With transition-state theory on optB88-vdW//r2SCAN+rVV10, we obtain for the reaction HfCl4 → HfCl3* + Cl* at a full inhibitor layer of pinacolborane (bound by HBpin → BC6H12O2* + ½ H2; 2.7 per nm²), less one molecule per cell, on pristine W(110) (supercell area 1.48 nm², p_gas = 10 Pa) (remark: not checked against measurements; the inhibitors move aside, over an unknown barrier; the product can fall back, so it assumes a further step that takes 1 s; with estimated vibrations) a log10 of the net rate per site in s⁻¹ at 150 °C, ignoring competing reactions of -2.6, a log10 of the net rate per site in s⁻¹ at 250 °C, ignoring competing reactions of -2.0 and a log10 of the net rate per site in s⁻¹ at 350 °C, ignoring competing reactions of -1.6.
Calculations on the reaction O-[C4H12NSi]* + Hf(NMe2)4 → O-Hf(NMe2)3* + [C4H12NSi]NMe2 (Hf(NMe2)4 = tetrakis(dimethylamido)hafnium) at a full inhibitor layer of bis(dimethylamino)dimethylsilane (bound by SiMe2(NMe2)2 + H* → SiC4H12N* + C2H7N; 1.7 per nm²) on a-HfO2 slab with 6.7 surface OH per nm² (supercell area 1.19 nm², p_gas = 10 Pa) with transition-state theory on optB88-vdW//r2SCAN+rVV10 (remark: not checked against measurements; a higher saddle may lie on the way; an unconfirmed saddle; one patch of a glass that a learned potential made; other bonds change too; with estimated vibrations) yield a log10 of the net rate per site in s⁻¹ at 150 °C, ignoring competing reactions of -14.6, a log10 of the net rate per site in s⁻¹ at 250 °C, ignoring competing reactions of -13.2 and a log10 of the net rate per site in s⁻¹ at 350 °C, ignoring competing reactions of -12.2.
With transition-state theory on rev-vdW-DF2//r2SCAN+rVV10, we obtain for the reaction Mo(CO)6 → Mo(CO)5* + CO* at a full inhibitor layer of hexanethiol (bound by HexSH → C6H13S* + ½ H2; 5.6 per nm²), less one molecule per cell, on clean TiN(100) (supercell area 1.78 nm², p_gas = 10 Pa) (remark: not checked against measurements; from a constrained structure, not a true saddle; the final products' energy is unknown; with estimated vibrations) a log10 of the net rate per site in s⁻¹ at 150 °C, ignoring competing reactions of -78.0, a log10 of the net rate per site in s⁻¹ at 250 °C, ignoring competing reactions of -63.5 and a log10 of the net rate per site in s⁻¹ at 350 °C, ignoring competing reactions of -53.6.
Calculations on the reaction C8H17S* → C8H17* + S* at a full inhibitor layer of 1-octanethiol (bound by OctSH → C8H17S* + ½ H2; 6.1 per nm²) on pristine Cu(111) (1.48 nm² periodic slab model) with transition-state theory on optB88-vdW//r2SCAN+rVV10 (remark: r2SCAN+rVV10 missed its lab check on layers' densities and losses; the product can fall back, so it assumes a further step that takes 1 s; the products may lie far above their lowest places; with estimated vibrations) yield a log10 of the net rate per site in s⁻¹ at 150 °C, ignoring competing reactions of -14.6.
With transition-state theory on rev-vdW-DF2//r2SCAN+rVV10, we obtain for the reaction O-H* + Ru(tmm)(CO)3 → O-Ru(CO)3(tmm·H)* (Ru(tmm)(CO)3 = tricarbonyl(trimethylenemethane)ruthenium) at a full inhibitor layer of (dimethylamino)trimethylsilane (bound by SiMe3(NMe2) + H* → SiC3H9* + C2H7N; 2.5 per nm²) on (101) face of α-cristobalite (SiO2) bearing 4.9 single silanol groups per square nanometer (supercell area 1.63 nm², p_gas = 10 Pa) (remark: not checked against measurements; from a constrained structure, not a true saddle; the product can fall back, so it assumes a further step that takes 1 s; with estimated vibrations) a log10 of the net rate per site in s⁻¹ at 150 °C, ignoring competing reactions of -29.4, a log10 of the net rate per site in s⁻¹ at 250 °C, ignoring competing reactions of -26.5 and a log10 of the net rate per site in s⁻¹ at 350 °C, ignoring competing reactions of -24.5.
With transition-state theory on rev-vdW-DF2//r2SCAN+rVV10, we obtain for the reaction HfCp2Me2 → C12H15Hf* + H* (by C-H scission; HfCp2Me2 = bis(cyclopentadienyl)dimethylhafnium) at a full inhibitor layer of (dimethylamino)trimethylsilane (bound by SiMe3(NMe2) → SiC5H14N* + ½ H2; 1.9 per nm²), less one molecule per cell, on pristine Ru(0001) (supercell area 1.57 nm², p_gas = 10 Pa) (remark: not checked against measurements; an unconfirmed saddle; no path to this product was searched; the inhibitors move aside, over an unknown barrier; with estimated vibrations) a log10 of the net rate per site in s⁻¹ at 150 °C, ignoring competing reactions of 4.1, a log10 of the net rate per site in s⁻¹ at 250 °C, ignoring competing reactions of 4.1 and a log10 of the net rate per site in s⁻¹ at 350 °C, ignoring competing reactions of 4.1.